Q: What does HSE06 + SOC give for mobile holes (h⁺) in Ga₄CdAs₄S (space group R3m)?
A: The peak τ-scaled power factor σS²/τ at 900 K under the constraint abs(S) ≥ 100 μV K⁻¹ is 24 ×10¹⁰ W/(m K² s).

Task: estimate the DFT-r2SCAN result for Pt₆Fe₅Ta (space group Cmmm).
Answer: main component Vzz of the EFG tensor at Ta -5.83 ×10²¹ V/m², asymmetry parameter η of the Ta EFG tensor 0.38, magnitude of CQ(Ta) 447 MHz and highest Ta NQR frequency 94.3 MHz

Q: What does DFT-HSE06 give for electrons in TlDyS2 (space group R-3m)?
A: The S at carrier concentration 1e+18 cm⁻³ and T = 300 K is -594 μV K⁻¹, the S at carrier concentration 1e+19 cm⁻³ and T = 300 K is -396 μV K⁻¹, the S at carrier concentration 1e+20 cm⁻³ and T = 300 K is -204 μV K⁻¹ and the S at carrier concentration 1e+21 cm⁻³ and T = 300 K is -58 μV K⁻¹.

Q: What does DFT-r2SCAN give for the 193Ir Mössbauer spectrum of Al₄IrFeY₂ (space group Amm2)?
A: The Ir Mössbauer ΔEQ is 0.88 mm/s, the main component Vzz of the EFG tensor at Ir is 5.49 ×10²¹ V/m² and the asymmetry parameter η of the Ir EFG tensor is 0.49.

Task: estimate the r2SCAN + SOC result for VTiLa₂O₆ (space group P2₁/c).
Answer: MAE density 0.0068 MJ/m³ and magnetocrystalline anisotropy energy 0.0052 meV per magnetic atom

Task: estimate the DFT-r2SCAN result for CdHg₃Cs₂F₁₂ (space group R-3m).
Answer: main component Vzz of the EFG tensor at Hg -6.95 ×10²¹ V/m² and asymmetry parameter η of the Hg EFG tensor 0.31

Task: estimate the DFT-r2SCAN result for the 197Au Mössbauer spectrum of Ga₂Au₂Mg (space group P6₃/mmc).
Answer: Au Mössbauer ΔEQ -0.17 mm/s

Q: What does r2SCAN + SOC give for AlFe₂ (space group I4/mmm)?
A: The MAE density is -0.042 MJ/m³ and the magnetocrystalline anisotropy energy is -0.0049 meV per magnetic atom.

Q: What does DFT-HSE06 give for a random solid solution of Cd₀.₈₉₃Mg₀.₁₀₇SiAs₂ (space group I-42d)?
A: The calculated band gap bowing parameter is 0.12 eV.

Task: estimate the DFT-r2SCAN result for the 193Ir Mössbauer spectrum of In₄IrRhLa₂ (space group Amm2).
Answer: Ir Mössbauer ΔEQ 5.05 mm/s, main component Vzz of the EFG tensor at Ir 32.1 ×10²¹ V/m² and asymmetry parameter η of the Ir EFG tensor 0.36

Q: What does r2SCAN + SOC give for FeMoAs (space group Pnma)?
A: The Mo orbital magnetic moment (spin quantization axis along a) is -0.005 μ_B and the m_orb(Mo) for M ∥ b is -0.002 μ_B.

Task: estimate the DFT-HSE06 result for the chlorine-germanium pair (Cl_O–Ge_Zr) in m-ZrO₂.
Answer: binding energy (Fermi energy at the conduction band edge, positive if bound) 0.50 eV

Q: What does DFT-r2SCAN give for PuUNa₂N₄ (space group P2/m)?
A: The electron DOS effective mass is 12 m_0, the effective density of states in the conduction band at 300 K is 1.1e+21 per cm³, the energy of the next same-spin conduction band above the lowest conduction band is 0.01 eV, the spin splitting between the conduction band edges is 0.12 eV, the hole mass is 3.6 m_0 and the density-of-states mass md* for holes is 2.9 m_0.

Q: What does DFT-r2SCAN give for V8Pt (space group I4/mmm)?
A: The main component Vzz of the EFG tensor at Pt is 27.7 ×10²¹ V/m² and the asymmetry parameter η of the Pt EFG tensor is 0.00.

Task: estimate the HSE06 + SOC result for electrons in Ba3CaTi2O8 (space group P-3m1).
Answer: peak τ-scaled power factor σS²/τ at 300 K under the constraint abs(S) ≥ 100 μV K⁻¹ 3.0 ×10¹⁰ W/(m K² s) and peak τ-scaled power factor σS²/τ at 600 K under the constraint abs(S) ≥ 100 μV K⁻¹ 8.2 ×10¹⁰ W/(m K² s)

Q: What does HSE06 + SOC give for Ga₂S₃ (space group R-3m)?
A: The intrinsic Seebeck coefficient at 600 K with DOS scattering is -841 μV K⁻¹ and the intrinsic Seebeck coefficient at 900 K with DOS scattering is -568 μV K⁻¹.

Task: estimate the r2SCAN + SOC result for Ni₆CoHf₂ (space group C2/m).
Answer: MAE density 0.22 MJ/m³, magnetocrystalline anisotropy energy 0.16 meV per magnetic atom, magnetocrystalline anisotropy field μ₀H_A 2.4 T, hardness parameter κ 2.25 and theoretical limit of the magnetic energy product (BH)_max 11 kJ/m³

Task: estimate the r2SCAN with HSE06 band edges result for a vacancy on the oxygen sublattice in scheelite-type VLuO₄ (space group I4₁/a).
Answer: number of unpaired spins in charge state 0 2

Task: estimate the DFT-r2SCAN result for BaCa4Zn (space group P4/mmm).
Answer: asymmetry parameter η of the Ba EFG tensor 0.00 and asymmetry parameter η of the Zn EFG tensor 0.00

Task: estimate the DFT-r2SCAN result for Ir₃HfSc₂ (space group Cmmm).
Answer: magnitude of CQ(Hf) 539 MHz and highest Hf NQR frequency 112 MHz

Q: What does r2SCAN + SOC give for HfTe₅ (space group Cmcm) (remark: The undoped crystal's own electrons and holes change the coefficient by 10 μV/K or more up to 10¹⁹ per cm³ at 300 K, up to 10²⁰ at 600 K and up to 10²⁰ at 900 K, and the second set's often at heavier doping and lower temperature too. Those values, of which some even have their sign reversed, hang on the overlap, and on giving electrons and holes the same relaxation time. r2SCAN can close a real gap. HSE06 gives these bands a gap of 0.06 eV)?
A: The intrinsic Seebeck coefficient at 300 K with DOS scattering is 23 μV K⁻¹.

Q: What does r2SCAN+rVV10 with HSE06 band edges give for aluminum-site silicon in CH₁₀AlFN₂O₆P₂ (space group Cmcm)?
A: The zero-phonon line for hole capture in charge state 0 is 6.13 eV, the lattice relaxation energy for hole capture by the 0 charge state is 3.40 eV, the mean phonon energy Eph for capture of a hole by the 0 charge state is 82 meV, the lower-bound estimate of the Huang–Rhys parameter S for hole trapping in charge state 0 is 41.4, the classical energy barrier for hole capture by multiphonon emission at charge 0 is 0.55 eV and the luminescence band maximum for radiative capture of a hole by the defect with charge 0 is 2.73 eV.

Task: estimate the r2SCAN shifted to the HSE06 gap result for PuCu₂Na₂S₄ (space group C2/m).
Answer: optical absorption edge at 10 μm⁻¹ (direct transitions only) 1.86 eV and direct absorption coefficient at 589 nm 19 per μm

Q: What does DFT-r2SCAN give for AuCuSr₂ (space group P2₁/m)?
A: The magnitude of CQ(Au) is 199 MHz and the highest Au NQR frequency is 108 MHz.

Q: What does DFT-HSE06 give for interstitial Al in GaAl2As3 (space group Cc)?
A: The (3+/1+) level relative to the valence band maximum is 0.39 eV and the (3+/1+) level's depth below the conduction band minimum is 1.69 eV.

Q: What does HSE06 + SOC give for Sr₅P₃F (space group P6₃/mcm)?
A: The intrinsic Seebeck coefficient at 900 K with DOS scattering is 825 μV K⁻¹.

Task: estimate the DFT-r2SCAN result for RhSi (space group Pnma).
Answer: lowest plasmon energy 21.33 eV and spectral width of the indefinite-permittivity range 0.34 eV

Q: What does r2SCAN+rVV10 shifted to the HSE06 gap give for Tl2InTaCl8 (space group P2/m)?
A: The refractive index at 589 nm is 1.71.

Task: estimate the DFT-r2SCAN result for IrBi₂LiO₆ (space group P2₁/c).
Answer: main component Vzz of the EFG tensor at Ir 3.95 ×10²¹ V/m², asymmetry parameter η of the Ir EFG tensor 0.72, magnitude of CQ(Ir) 78.0 MHz and highest Ir NQR frequency 42.3 MHz

Task: estimate the DFT-r2SCAN result for Ni₆CoFe₂Y₃ (space group R-3m).
Answer: local magnetic moment on Fe 2.89 μ_B, local magnetic moment on Co 1.57 μ_B and local magnetic moment on Ni 0.46 μ_B

Q: What does GW (G₀W₀@r2SCAN) give for CuAsP (space group P21/c)?
A: The calculated min. direct gap is 1.33 eV, the bandgap calculated with spin–orbit coupling (SOC) is 1.17 eV and the calculated smallest direct gap including spin–orbit coupling (SOC) is 1.33 eV.

Q: What does r2SCAN with HSE06 band edges give for nitrogen-site sulfur in InN (space group F-43m) (in equilibrium with the phases into which the crystal would decompose) (remark: further charges may be stable; Its formation energy is below zero at every Fermi level, so either the crystal takes up this defect in bulk, or a competing phase that would limit it isn't listed)?
A: The defect formation energy at the valence band maximum (q = +1) is -0.75 eV and the defect formation energy at the valence band maximum (q = 0) is -0.28 eV.